- BaTb₂CoO₅ [Immm]: r2SCAN density 7.90 g/cm³, energy above competing phases -11 meV/atom
- Li₂Ti₂CO₂ [R3̄m]: r2SCAN density 4.05 g/cm³, cohesive energy 5.58 eV/atom, states at Fermi level 0.119 per eV per atom
- BaBi₄Sb₃ [Pm3̄m]: r2SCAN density 7.80 g/cm³, energy above competing phases 266 meV/atom, cohesive energy 2.43 eV/atom, states at Fermi level 0.75 per eV per atom
- RbCdScSe3 [Cmcm]: PBEsol density 4.86 g/cm³
- KPt5(CN)11 [C2]: r2SCAN density 4.18 g/cm³, energy above competing phases 178 meV/atom, cohesive energy 5.80 eV/atom
- SrPt₃B₂ [P6/mmm]: r2SCAN density 13.22 g/cm³, states at Fermi level 0.28 per eV per atom
- CsSnBiAs₂ [P3m1]: r²SCAN+rVV10 density 6.26 g/cm³, energy above competing phases 40 meV/atom, cohesive energy 2.90 eV/atom
- TiSi17N24 [Pm]: r2SCAN density 3.22 g/cm³, energy above competing phases 24 meV/atom, cohesive energy 6.02 eV/atom
- orthorhombic CoTe₂: r2SCAN density 7.77 g/cm³, cohesive energy 3.26 eV/atom, states at Fermi level 0.25 per eV per atom [expt.: density 8 g/cm³ (marcasite, from X-ray cell), cohesive energy 3.1 eV per atom (marcasite, atomization enthalpy at 298 K, emf cell)]
- Bi₂MgO₃(TeO₃) [R3]: r2SCAN density 6.71 g/cm³, energy above competing phases 117 meV/atom, cohesive energy 4.05 eV/atom
- TiW₃ [Fm3̄m]: r2SCAN density 15.77 g/cm³, energy above competing phases 35 meV/atom, cohesive energy 7.19 eV/atom, states at Fermi level 0.78 per eV per atom
- YbRu₂Ge₂ [I4/mmm]: r2SCAN density 9.76 g/cm³, energy above competing phases -89 meV/atom, cohesive energy 5.09 eV/atom, states at Fermi level 1.15 per eV per atom
- Mg₂V₂O₇ [C2/m]: r2SCAN density 3.29 g/cm³, energy above competing phases 14 meV/atom, cohesive energy 5.74 eV/atom [expt.: Mg2V2O7 (triclinic, P-1): density 3.26 g/cm³ (calculated from unit cell, X-ray)]
- NaZrReH₆ [P6₃mc]: r2SCAN density 6.58 g/cm³, energy above competing phases 54 meV/atom, cohesive energy 3.47 eV/atom
- Y₂IrIn₈ [P4/mmm]: r2SCAN density 8.27 g/cm³, energy above competing phases -3 meV/atom, cohesive energy 3.64 eV/atom, states at Fermi level 0.36 per eV per atom
- HoAgSb2 [P4/nmm]: PBEsol density 9.25 g/cm³, states at Fermi level 0.28 per eV per atom